Simulation summary

MgZrO$_3$ in #148; HSE06 hybrid DFT; calculated band gap: 6.23 eV
CaGa in Pm-3m; r2SCAN meta-GGA; mass per unit volume: 3.75 g/cm³; energy relative to competing phases: 59 meV atom⁻¹; cohesive energy of the solid: 2.94 eV atom⁻¹; electronic DOS g(E$_F$): 0.43 per eV per atom
Cd(NO$_3$)Cl in #33; r²SCAN+rVV10; net magnetization: 0.00 μ_B/atom
NbSiAs in #129; PBEsol, Reuss's bound at 300 K; Reuss lower bound on the bulk modulus at T = 300 K from GGA-PBEsol: 160 GPa